1. ZrF4(100) in the β phase, reaction Zr* + 4 F* + 3 SiBr4(g) → Zr vacancy + ZrFBr3(g) + 3 SiFBr3(g) at a top Zr atom (originally bonded to 6 F), 1.54 nm² surface cell: HSE06-D3(BJ)//r2SCAN+rVV10 (remark: r2SCAN+rVV10 missed its lab check on which materials etch) overall reaction energy, normalised to the number of atoms removed 2.22 eV
2. bare a-Al2O3, reaction Al* + 3 Hhfac(g) → Al vacancy holding 3 H + Al(hfac)3(g) at a top Al atom (originally bonded to 3 O), 1.11 nm² surface cell: RPBE//r2SCAN+rVV10 (remark: r2SCAN+rVV10 missed its lab check on which materials etch; one patch of a glass that a learned potential made) overall reaction energy, normalised to the number of atoms removed -2.87 eV